Simulation summary

Task: estimate the HSE06@PBE result for ilmenite-type ZnGeO3 (R-3).
Answer: calculated direct gap Eg,dir 4.475 eV

Q: What does DFT (PBE) give for Lu5Ni2Bi (I4/mcm, #140)?
A: The largest local spin magnetic moment μ_spin is 0.000 μ_B.

Task: estimate the HSE03 result for cubic perovskite KSnI3 (at p = 8 GPa).
Answer: calculated bandgap energy 0.00 eV

Q: What does DFT-LDA give for TiV3O8 (P2/m) (+1% biaxial strain in the (001) plane)?
A: The net spin moment is 0.25 μB per atom.